First-principles data

Within r2SCAN with HSE06 band edges, a Ca-on-Ba antisite ($\mathrm{Ca_{Ba}}$) in Ba$_3$Ca$_2$Si$_2$N$_6$ in No. 15 (site 4e at 0 0.1 0.25) is found to have a (1+/0) CTL above the VBM of 0.20 eV and a (1+/0) CTL below the CBM of 2.43 eV.